compound  space group  system  theory  remark  formation energy per atom [eV per atom]
HfMn4Zn  F-43m, No. 216  -  vdW-DF2  -  -0.1
Mg4NbS3O2  Cm, No. 8  -  GGA-PBEsol  -  -1.5
PbCdSe2  P3m1, No. 156  -  LDA+SOC  doubtful: it includes the strain energy of another functional's geometry  -0.4
TiSnPtTe6  P3m1, No. 156  -  mBEEF  doubtful: it includes the strain energy of another functional's geometry  -0.4
HfIrGa5  P4/mmm, No. 123  -  BEEF-vdW  -  -0.4
Ti6CN5  P-31m, No. 162  -  vdW-DF-cx  doubtful: it includes the strain energy of another functional's geometry  -1.9
Mg2Pd3Zn  P4/mmm  -  SevenNet-0 (machine-learned potential)  doubtful: it relaxed to a cell whose proportions differ from the given one's by over 8%  -0.7
La4S4TeSe  C2/m, No. 12  -  GGA-PBEsol  -  -2.0
Zr3GaC  Pm-3m, No. 221  -  r²SCAN  -  -0.7
SrMoF6  P312, No. 149  -  GGA-PBEsol  -  -3.0
Pt4Cd  R-3m  -  HSE  -  -0.1
Cu2ZnSnSe2S2  Fmm2, No. 42  m/n superlattice, m = 1, n = 1  r²SCAN  -  -0.5
Ge2BiGaTe5  Cm, No. 8  -  GGA-PBEsol  -  -0.1
ZnTaPt2  Pmm2, No. 25  -  GGA-PBEsol  -  -0.5
Cd3SnS3Se  R3m, No. 160  -  HSE  -  -0.6
Sc3Ag2  P-3m1  -  HSE  doubtful: it includes the strain energy of another functional's geometry  -0.1
MgLa2Al7  P-4m2  -  WC  doubtful: it includes the strain energy of another functional's geometry  -0.3
Li2ScGaS4  I-4, No. 82  -  HSE  doubtful: it includes the strain energy of another functional's geometry  -1.4
LuSc3C2F4  Cm, No. 8  -  HSE06+D3(BJ)  -  -2.6
Fe2Rh6Al3Ga  I4mm  -  r²SCAN  -  -0.8
Na2CdSnSTe3  Cm, No. 8  -  GGA-PBEsol  -  -0.5
CaGeF6  Fm-3m  -  SevenNet-0 (machine-learned potential)  -  -3.0
ZrPd8  I4/mmm, No. 139  -  r²SCAN  -  -0.4
Rb2PoI6  I4/m, No. 87  -  LAK  -  -1.1